First-principles data

DD-RSH-CAM gives Br_O in rhombohedral LiNbO3 [R3c] a nearest-neighbour Br–Li distance, charge state 0 of 2.29 Å, an off-centre displacement of the Br atom at charge 0 of 0.41 Å, a nearest-neighbour Br–Li distance, charge state -1 of 2.29 Å and an off-centre displacement of the Br atom at charge -1 of 0.36 Å.